Computed values

Task: estimate the r2SCAN result for HfRhPb (Pnma) (-0.75% uniaxial strain along [100]).
Answer: longest Hf–neighbour distance in the first coordination sphere 3.528 angstrom and average lateral strain 0.207 %

Task: estimate the r2SCAN result for HfMoSn2S8 (C2/m, no. 12) (under biaxial strain of +1.6% in the (001) plane).
Answer: longest Hf–neighbour distance in the first coordination sphere 2.554 angstrom and strain perpendicular to the (001) plane -0.648 %